Computed values

zirconium silver sulfide (Zr$_2$AgS$_4$) (I4$_1$/amd, no. 141)
functional: mBEEF
electronic density of states near the Fermi level (within about 0.4 eV): 0.399 states/eV per atom

Sc7WSi16 (C2), middle pair
functional: DFT (PBEsol)
electronic density of states near the Fermi level (within about 0.4 eV): 0.319 states/eV per atom
pairwise interaction energy ΔE$_{int}$ (positive = repulsive): 0.151 eV

delta′-niobium mononitride, $\mathrm{Cd_{Nb}}$ defect, on 1 of 18 sublattice sites
functional: DFT (PBEsol)
electronic density of states near the Fermi level (within about 0.4 eV): 0.279 states/eV per atom

Ca$_2$Cu$_4$ZnGa$_3$ intermetallic (P$\bar{4}$m2, no. 115)
functional: HSE06 hybrid DFT
electronic density of states near the Fermi level (within about 0.4 eV): 0.381 states/eV per atom

barium vanadium oxide (Ba$_5$V$_5$O$_{14}$) (P$\bar{3}$m1, no. 164)
functional: r2SCAN+D3(BJ)-ATM
remark: doubtful: the run may have ended in a false, metastable or unconverged electronic or spin state
electronic density of states near the Fermi level (within about 0.4 eV): 0.262 states/eV per atom
spin polarization P close to the Fermi level: 96.65 %

C11b PdTi$_2$, $\mathrm{Pt_{Ti}}$ defect, on 1 of 18 sublattice sites
functional: r2SCAN meta-GGA
electronic density of states near the Fermi level (within about 0.4 eV): 0.819 states/eV per atom

RhZn2Ga (P63/mmc), neutral Rh-on-Ga antisite, 32-atom cell
functional: r2SCAN meta-GGA
electronic density of states near the Fermi level (within about 0.4 eV): 0.355 states/eV per atom

zirconium nickel antimonide (ZrNi$_2$Sb) (P6$_3$/mmc, no. 194)
functional: r2SCAN+SOC
electronic density of states near the Fermi level (within about 0.4 eV): 0.600 states/eV per atom

vanadium niobium tantalum carbide (VNb$_2$TaC$_4$) (R$\bar{3}$m, no. 166)
functional: DFT-LDA
electronic density of states near the Fermi level (within about 0.4 eV): 0.420 states/eV per atom

Zr$_3$Pt$_2$NiAl$_3$ intermetallic (P$\bar{6}$2m, no. 189)
functional: r2SCAN meta-GGA
electronic density of states near the Fermi level (within about 0.4 eV): 0.400 states/eV per atom

Bi$_2$CoHf$_3$ScZr$_2$ (Ama2, no. 40)
functional: EV93
electronic density of states near the Fermi level (within about 0.4 eV): 0.876 states/eV per atom

ruthenium platinum nickel germanide (Ru$_3$PtNi$_3$Ge$_4$) (P3m1, no. 156), $\mathrm{V_{Ni}}^{0}$ defect (site 3 of 3), 33-atom simulation cell
functional: HISS
electronic density of states near the Fermi level (within about 0.4 eV): 0.445 states/eV per atom

trigonal barium disilicide (P$\bar{3}$m1, no. 164)
functional: MS-B86bl
electronic density of states near the Fermi level (within about 0.4 eV): 0.272 states/eV per atom

cobalt aluminum germanide (Co$_2$AlGe) (P4/mmm, no. 123)
functional: DFT-LDA
electronic density of states near the Fermi level (within about 0.4 eV): 0.540 states/eV per atom

La$_8$CuSn$_2$ intermetallic (P$\bar{1}$, no. 2)
functional: r2SCAN meta-GGA
electronic density of states near the Fermi level (within about 0.4 eV): 1.057 states/eV per atom

Y$_4$CoCu$_3$ intermetallic (Pmm2, no. 25)
functional: HSE06 hybrid DFT
electronic density of states near the Fermi level (within about 0.4 eV): 0.642 states/eV per atom